First-principles data

DFT-r2SCAN predicts that the (110) surface of GaRh2O6 [P42/mnm] has a surface energy of 1.26 J/m2.